Calculated properties

We ran r²SCAN on an O atom (bonded to 3 Ga; 3.58 Å from the defect) at interstitial H (charge -1; as H on metal; nearest metals Ga at 1.7 Å, Ga at 1.8 Å, Ga at 2.6 Å, Ga at 3.2 Å and Ga at 3.4 Å) in amorphous Ga2O3 (remark: not checked against measurements; a learned potential made the glass; usually not the lowest form at this charge; without the cell's charged background, about 0.2 eV higher per unit of positive charge; with the core hole its sign may differ) and found that its initial-state O 1s binding energy relative to the average for oxygen in the defect-free film is 0.34 eV and its initial-state contribution to the O 1s binding energy shift, referenced to the same atom with no defect present is 0.06 eV.
When Ru3Al2B2 (space group Cmmm) (r2SCAN-optimized geometry with lattice parameters c < a < b) is calculated with r²SCAN + Boltzmann transport with a constant mean free path (remark: this method missed its lab check; the bands' parts of the mean Hall coefficient nearly cancel, so unequal scattering could change even its sign), the Hall carrier concentration nH at 295 K (from the magnitude of the mean RH) is 12.9 ×10²² cm⁻³ and the Hall mobility per nm of mean free path at 295 K is 0.333 cm² V⁻¹ s⁻¹.
When an O atom (bonded to 1 In and 2 Ga; 3.64 Å from the defect) at an O vacancy holding one H (charge -1; as H on metal; the missing O was bonded to 1 In and 2 Ga; nearest metals Ga at 1.8 Å, In at 2.1 Å, Ga at 2.7 Å, In at 3.2 Å and Zn at 3.3 Å) in amorphous In-Ga-Zn-O (In:Ga:Zn = 2:1:1) is calculated with LAK on r²SCAN geometries (remark: such values missed their lab check; a learned potential made the glass; it may ionize in a larger cell; metals trap two of the electrons, and in HSE06 such forms are almost never as stable as charge +1; includes a lasting rearrangement of the glass), the ¹⁷O C_Q is 4.30 MHz.
We ran rev-vdW-DF2 on the band of the Si-O stretch of OH bonded to Hf and Si (one mode per cell) at the reacting site after the step O-H* + HfCl4 → O-HfCl3* + HCl on Si(100)-(2×1):H,OH (one of each per dimer, OH at the same end of every dimer in a row) (1.2 nm² surface cell) (remark: the product may have lower forms) and found that its harmonic frequency ω is 686 cm⁻¹.
When the W-H pair (W_Hf–H_i) in monoclinic hafnium oxide (space group P2_1/c) (ground-state structure at each charge state q) is calculated with DD-r²SCAN (remark: the supercell may bias an open shell's anisotropy; not checked against measurements), the biaxial strain coefficient of the formation energy, (001) plane, tensile strain positive, charge state q = 0 is -17 meV/% and the ∂E_form/∂ε for [100] uniaxial loading with free lateral relaxation, tensile strain positive, charge 0 is 17 meV/%.
We ran PBE0-D4//rev-vdW-DF2 on solid Zn(C7H10N2)(acac)2 (C7H10N2 has SMILES CN(C)c1ccncc1) (molecular crystal, space group Fdd2, 2 formula units per primitive cell) (remark: the same calculation in rev-vdW-DF2 missed its lab check on differences between like compounds) and found that its static sublimation energy without vibrational contributions is 176.5 kJ/mol, its estimated sublimation enthalpy ΔH_sub at 298 K (static ΔE_sub − 2RT) is 171.5 kJ/mol and its D4 London dispersion contribution to the sublimation energy (no vibrations) is 160.5 kJ/mol.
We ran r²SCAN on a Zn atom (bonded to 4 O at 1.92 to 2.03 Å) in amorphous InGaZnO4 (defect-free, quenched sample 5) (remark: such values missed their lab check; a learned potential made the glass) and found that its C_Q (e²qQ/h) of ⁶⁷Zn is 14.7 MHz and its asymmetry parameter η of the electric field gradient tensor is 0.83.
When a free-standing ZrO2 slab (parent phase: tetragonal P42/nmc, orientation: (100), cation layers: 8) (ε∥ = +1.5% (biaxial), both faces clean, (hkl) in the 3.6 × 3.6 × 5.2 Å setting) is calculated with r²SCAN+rVV10 (remark: not checked against measurements; it may have no barrier to the lower form; only metastable), the surface energy σ (mean of both faces, relative to the equally strained crystal) is 1.93 J/m², the excess energy over the strain-free bulk monoclinic polymorph (P21/c) is 654.5 meV per cation, the excess energy over the most stable geometry identified for the same slab is 108 meV per cation and the absolute vacuum-level difference between the two surfaces is 0.00 eV.
When polar orthorhombic (Pca21) Hf0.5Zr0.5O2 with Ti on 6.25% of the cation sites (clamped to the polar phase's (111) plane at -1% biaxial strain, in its own lowest orientation, one quasi-random Hf15Zr15Ti2O64 cell) is calculated with HSE06 on r²SCAN+rVV10 geometries (remark: not checked against measurements), the calculated electronic band gap (counting any defect levels) is 4.72 eV.
When Si–Si bond oxidation in Si(OH)2F-SiH3 (Si cluster model) by aqueous HO2⁻ (stepwise oxidative pathway, 1 M etchant, 3 added explicit waters) is calculated with r²SCAN-D4/SMD//B3LYP-D4 (remark: this method missed its lab check; the change with temperature is unreliable), the log10 of the Eyring rate constant per bond (s⁻¹) at 80 °C and 1 M etchant is 8.8.
We ran B2GP-PLYP-D3(BJ)//ωB97X-D3(BJ) on electron-impact ion-pair formation from gas-phase CoF4 giving CoF3⁺ and F⁻ (remark: not checked against measurements; a ground state's spin is unsure) and found that its Eth (thermochemical, 0 K) is 11.47 eV.
When V_O + Cl near the interface of a-Al2O3 on a-InGaZnO4 (2.4 Å from interface 1 on the amorphous InGaZnO4 side) is calculated with HSE06 (remark: one site in one model; a nearby site is lower; a lower state of another sort isn't counted; a lower structure may be missing; not checked against measurements), the chlorine binding energy (positive when bound, relative to the free atom) for EF at the top of the valence band of amorphous InGaZnO4 is 0.93 eV, the chlorine binding energy (positive when bound, relative to the free atom) for a midgap Fermi level in amorphous InGaZnO4 is 2.24 eV and the binding energy of Cl relative to a free Cl atom (positive if bound), Fermi level at the CBM of amorphous InGaZnO4 is 3.55 eV.
We ran RPBE//r²SCAN+rVV10 on the etch step *NiF + *F → NiF2(g) (the Ni is an adatom, and takes F from the terrace) on NiAl(110) with 1.1 F per nm² on its terrace (0.92 nm² supercell) (remark: not checked against measurements; the open-shell product is less sure; the saddle may be that of another motion) and found that its overall activation barrier including product desorption (maximum energy increase from any state to a subsequent one) is 2.71 eV.
We ran HSE06 on Pd5Ga3 (space group Pbam) (r2SCAN-optimized geometry with lattice parameters c < a < b) and found that its ⟨vF⟩ is 5.97 ×10⁵ m/s.
We ran rev-vdW-DF2 on the reaction Rh(CH2CHCH2)(CO)2(g) + 5/2 chd(g) → Rh(s) + 5/2 C6H6(g) + CH3CHCH2(g) + 2 CO(g) + 2 H2(g) (chd: 1,3-cyclohexadiene) (remark: this method missed its lab check, putting depositions too far uphill) and found that its electronic energy of reaction is 0.19 eV, its free energy change of the reaction at 200 °C, 1 bar of each gas is -2.72 eV, its free energy change of the reaction at 300 °C, 1 bar of each gas is -3.22 eV and its free energy change of the reaction at 400 °C, 1 bar of each gas is -3.72 eV.
When the band of the O-H stretch of OH bonded to two Al (one mode per cell) at the reacting site after the step O-H* + SiH3(NSi2H6) → O-SiH3* + disilazane on hydroxylated α-Al2O3(0001) (15.3 bridging OH/nm²) (1.4 nm² surface cell) is calculated with r²SCAN+rVV10 (remark: such values missed their lab check in r2SCAN+rVV10; the product may have lower forms), the harmonic frequency ω is 3776 cm⁻¹, the anharmonic wavenumber estimated from a Morse potential is 3573 cm⁻¹ and the harmonic frequency with H replaced by D is 2749 cm⁻¹.
When the gas-phase addition MoO2Cl2 + Si2H6 → MoO(SiH3O)(SiH3)Cl2 is calculated with r²SCAN-D4//ωB97X-D3(BJ) (remark: not checked against measurements), the ΔH‡(298 K) relative to separated reactants on the singlet surface is 126.0 kJ/mol.
We ran PBEsol + Landauer transport on Ta segregated at the fcc Ir Σ5 (210)[001] symmetric tilt GB (Ir-site substitution, solute areal density 6.05 nm⁻²) (remark: the same calculation in r2SCAN missed its lab check on pure metals' clean boundaries; may not be converged) and found that its RA_doped − RA_clean is 0.622 fΩ m², its specific resistance is 1.07 fΩ m², its average electron reflection coefficient is 68.8 % and its ballistic Landauer conductance per unit area is 0.6436 ×10¹⁵ S/m².
We ran rev-vdW-DF2 on the surface reaction cyclo[CH(SiCl)CHCHCHCH]* → (C5H5)* + SiCl* over the Si-terminated (111) plane of NiSi2 (remark: not checked against measurements) and found that its ΔrE for separately adsorbed species is 0.34 eV.
When Mn_Ru substitution at the Σ3 (111)[1-10] STGB in CsCl-type RuAl (3.24 at/nm² of solute) is calculated with LDA + Landauer transport (remark: the same calculation in r2SCAN missed its lab check on pure metals' clean boundaries; the functionals differ widely on the added resistance; what a magnetic solute adds depends strongly on the functional; may not be converged), the RA_doped − RA_clean is 0.040 fΩ m², the specific resistance is 1.53 fΩ m², the average electron reflection coefficient is 68.0 % and the ballistic Landauer conductance per unit area is 0.4436 ×10¹⁵ S/m².
When B bound to the Ni vacancy in trinickel silicide (space group Pm-3m) (B with 8 Ni and 4 Si neighbors) is calculated with r²SCAN, the net Bader charge of boron is -0.21 e and the B Bader volume is 8.3 Å3.
We ran r²SCAN-D4//ωB97X-D3(BJ) on the gas-phase dissociative ionization e⁻ + NbFCl → NbCl⁺ + F + 2 e⁻ (remark: not checked against measurements) and found that its Eth (thermochemical, 0 K) is 13.72 eV.
We ran ωB97M(2)//PBE0-D3(BJ) on the gas-phase reaction AsEt3 + HF → AsEt2F + C2H6 and found that its reaction enthalpy change, ΔH_rxn (298 K) is -51.6 kJ/mol.
When the gas-phase reaction SO2Cl2 → SO2Cl + Cl is calculated with a collision-limit estimate on CCSD(T)//PBE0-D3(BJ) (remark: not checked against measurements), the upper-bound log10 k(p→∞) at 200 °C, with k in s⁻¹ is -9.3, the upper-bound log10 k(p→∞) at 300 °C, with k in s⁻¹ is -4.6 and the upper-bound log10 k(p→∞) at 400 °C, with k in s⁻¹ is -1.3.
We ran PBEsol on rescaled r²SCAN geometries on a free-standing wire, 0.76 nm across and running along [001], of platinum silicide (space group Pnma) (18 atoms per unit cell, composition Pt9Si9, T = 300 K, transport along the wire axis) (remark: not checked against measurements; partly reconstructed from the ideal cut; gapped, so only thermal carriers conduct and the value is very unsure) and found that its ballistic conductance is 0.773 G₀, its conductance per unit cross-section in the ballistic limit is 0.132 ×10¹⁵ S/m², its ratio of ballistic conductance per cross-sectional area to that of the bulk is 0.333 and its σ/σ_bulk (same constant τ) is 0.182.
We ran r²SCAN on r²SCAN+rVV10 geometries on a surface O atom (bonded to Ti, and to Hf of the adsorbate; 0.2 Å below the adsorbate-free surface's top heavy atom) beside the adsorbed product of the step O-H* + HfCl4 → O-HfCl3* + HCl on hydroxylated anatase TiO2(001), with 4.7 terminal OH per nm² (coverage 0.78 per nm²) (remark: the real surface's full reconstruction is left out; the product may have lower forms) and found that its initial-state Bader charge of O (no core hole) is -1.13 e and its q_Bader(O) with the core hole (hole charge included) is -0.70 e.
We ran transition-state theory on ωB97M-V//r²SCAN+rVV10 on the reaction C2H6ClOSi* + H* → C2H7ClOSi at a full inhibitor layer of dichlorodimethylsilane (bound by SiMe2Cl2 + H* → SiC2H6Cl* + HCl; 2.8 per nm²) on a-SiO2 with a surface OH coverage of 4.1 per nm² (surface cell area 1.45 nm²) (remark: r2SCAN+rVV10 missed its lab check on layers' densities and losses; one patch of a glass that a learned potential made; the slab has a lower form) and found that its Arrhenius activation energy of the forward reaction at 250 °C is 1.90 eV, its log10[k₊ (s⁻¹)] for the forward reaction at 250 °C is -5.7, its log10 of the back-reaction rate constant in s⁻¹ at 250 °C is 11.0, its EA (Arrhenius) for volatile product desorption at 250 °C is 0.60 eV and its common logarithm of k_des in s⁻¹ for the volatile product at 250 °C is 11.6.
We ran HSE06-D3(BJ)//r²SCAN+rVV10 on the etch step (*N)2SiF2 + HF(g) + NH3(g) → (*N)SiF3 + *NH + NH3(g) (HF breaking the Si-N back bond, with NH3 as the proton's relay; once the site has reacted with 1 HF; the site also has a dative bond to *NH2) on (0001)-oriented β-Si3N4 covered by OH and NH species at respective areal densities of 6.0 and 6.0 per nm² (cell area 1.50 nm²) (remark: r2SCAN+rVV10 missed its lab check on barriers; a higher saddle may lie on the way; a lower path may exist; the saddle covers only a later part of the step; the saddle covers only part of the step; the surface is metastable, as it has a lower form) and found that its reverse barrier height measured from the adsorbed product state is 1.37 eV.
When an isolated system of one neutral cadmium atom and one neutral tin atom (lowest electronic state found, relative to the separated-atom limit) is calculated with scalar-relativistic LDA (remark: not checked against measurements), the pair potential V(r) at r = 2.4 Å is -0.766 eV and the pair potential V(r) at r = 2.6 Å is -1.049 eV.
When Ge on Al's site at the I2 stacking fault on (0001) in AlN (space group P63mc) (charge +1) is calculated with PBEsol on r²SCAN geometries (remark: not checked against measurements), the dopant segregation energy at the site closest to the fault plane, taken from the side of the polar fault with the lower dopant energy, negative values meaning segregation is favored is 0.234 eV and the dopant segregation energy at the most favorable site near the fault, taken from the side of the polar fault with the lower dopant energy, negative values meaning segregation is favored is 0.010 eV.
We ran harmonic transition-state theory on rev-vdW-DF2 on the reaction Mo((CH3)3CN)2Cl2* + B* → Mo((CH3)3CN)2Cl* + BCl* on Mo(110) (remark: this method missed its lab check on barriers; the barrier may be far too high, as the path may not begin at the reactant's lowest pose) and found that its log10 k_fwd (s⁻¹ per site, unit coverages) at 200 °C is 1.7, its log10 k_fwd (s⁻¹ per site, unit coverages) at 300 °C is 3.6, its log10 k_fwd (s⁻¹ per site, unit coverages) at 400 °C is 4.9 and its base-10 logarithm of the per-site reverse rate constant in s⁻¹ at 300 °C and unit coverages is 7.2.
We ran r²SCAN on wurtzite Al0.67Sc0.33N alloyed with Ti at 4.17% of the metal sites and C at 4.17% of the non-metal sites (no applied stress, one SQS realization with cell contents Al30Sc16Ti2C2N46) and found that its static dielectric constant perpendicular to c at fixed strain is 9.98 and its εzz (static, z ∥ c) at constant strain is 14.04.